Computed values

Formula  Space group  Method  Refractive index at 589 nm (across c)  Refractive index at 589 nm (along c)
CsTmS₂  P6₃/mmc  r²SCAN+rVV10 shifted to the HSE06 gap  2.28  2.23